{"compound": "prereaction complex for gas-phase formation of RuH(OH)(CO)₃ from Ru(CO)₃ and H₂O by oxidative addition (OA)", "system": "singlet", "method": "r2SCAN-D4//ωB97X-D3(BJ)", "remark": "not checked against measurements", "298 K enthalpy referenced to the isolated reactants [kJ mol⁻¹]": -100.7}
{"compound": "hydrolysis in liquid water of the Si–C linkage of a Si(CH₃)₃-CH₃ cluster representing a low-dielectric-constant organosilicate", "system": "3 further explicit waters, in pure water, an alternative to the lowest path found, direct path with no adduct", "method": "DLPNO-CCSD(T)/CBS//B3LYP-D4 plus ωB97M-V/SMD solvation", "remark": "this method missed its lab check", "Δ‡G at 25 °C (greatest increase from the reactants or any preceding local minimum) [kJ mol⁻¹]": 249.3}